Q: What does DD-PBE0 on HSE06 geometries give for the N–Y complex (NO–YHf) in ZrHfO4 (space group No. 7) (polar orthorhombic phase, Hf and Zr in alternate (001) planes, charge +3, spin 1/2, on the O site with 2 Hf and 1 Zr at a mean 2.11 Å, about C1 symmetry, nucleus: O with 2 Zr at 2.02 to 2.20 Å and 1 Hf at 2.13 Å, 3.25 Å from the atom with the most spin)?
A: The ¹⁷O isotropic hyperfine coupling constant is -2.88 MHz, the A_dip(¹⁷O) (A∥ = A_iso + 2A_dip) is -1.66 MHz, the ¹⁷O NQCC is 1.53 MHz and the Voronoi spin population of the atom is 0.008 electrons.

Task: estimate the DFT-HSE06 result for the S–Y complex (SO–YHf) in monoclinic HfO2 (charge 0, spin 1/2, on the O site with 3 Hf at a mean 2.08 Å, about C1 symmetry, nucleus: O with 3 Hf at 2.08 to 2.15 Å, 2.56 Å from the atom with the most spin) (remark: this charge is never the stable one).
Answer: ¹⁷O isotropic hyperfine coupling constant -8.03 MHz, A_dip(¹⁷O) (A∥ = A_iso + 2A_dip) -5.47 MHz, ¹⁷O NQCC -1.40 MHz, EFG asymmetry parameter η 0.88, Voronoi spin population of the atom 0.032 electrons and s contribution to the site's PAW-sphere spin magnetisation 0.001 electrons

Task: estimate the PBEsol on HSE06 geometries result for Ca on Al's site next to Ga on Al's site in α-Al2O3 (space group R-3c) (charge 0, spin 1/2, about C1 symmetry, nucleus: O with 4 Al at 1.86 to 1.99 Å, 2.56 Å from the atom with the most spin).
Answer: ¹⁷O isotropic hyperfine coupling constant -3.82 MHz, A_dip(¹⁷O) (A∥ = A_iso + 2A_dip) -9.90 MHz, ¹⁷O NQCC 1.60 MHz and Voronoi spin population of the atom 0.060 electrons

Task: estimate the DFT-HSE06 result for the Nb–F complex (Nb_Zr–F_i) in monoclinic ZrO2 (charge +1, spin 1/2, about C1 symmetry, nucleus: O with 3 Zr at 2.07 to 2.17 Å and 1 O at 2.25 Å, 2.25 Å from the atom with the most spin) (remark: a lower, rearranged state exists).
Answer: ¹⁷O isotropic hyperfine coupling constant -46.9 MHz, A_dip(¹⁷O) (A∥ = A_iso + 2A_dip) -29.7 MHz, ¹⁷O NQCC -2.37 MHz, EFG asymmetry parameter η 0.70, Voronoi spin population of the atom 0.175 electrons and s contribution to the site's PAW-sphere spin magnetisation 0.007 electrons